Calculated properties

Task: estimate the PBE+D3(BJ) result for 2H-SnS2 (uniaxially strained by -2.4% along [1-100]).
Answer: strain averaged over the two transverse directions 0.684 %